First-principles data

At the DFT-HSE06 level, interstitial C near the interface of nitrided SiO2 on 4H-SiC(11-20) (0.9 Å into the 4H-SiC from interface 2, bonded to 1 C + 2 Si at charge +2, bonded to 4 Si at charge -2) (remark: one site in one model; a metastable level; the defect moves or rebonds away from this site; not converged with the cell's size; this method missed its lab check) shows a Franck–Condon level for -1 → -2 above the valence band top of 4H-SiC of 3.15 eV, a lattice relaxation energy following the vertical -1 → -2 transition of 1.19 eV and a mass-weighted atomic displacement on charge capture or emission, ΔQ (-1/-2) of 2.1 amu^½ Å.

According to DFT-HSE06, interstitial O near the interface of Al2O3 on 4H-SiC(0001) (0.4 Å into the amorphous Al2O3 from interface 2, the C face, (000-1), of 4H-SiC against Al2O3, bonded to 3 Si at charge +2, bonded to 2 Al + 1 C at charge -2) (remark: one site in one model; a metastable level; includes a wider rearrangement of the stack; the defect moves or rebonds away from this site; its depth differs with its charge; this method missed its lab check; includes rebonding) has a Franck–Condon level for +1 → +2 above the valence band top of 4H-SiC of 1.14 eV, a lattice relaxation energy following the vertical +1 → +2 transition of 0.89 eV and a mass-weighted atomic displacement on charge capture or emission, ΔQ (+2/+1) of 2.3 amu^½ Å.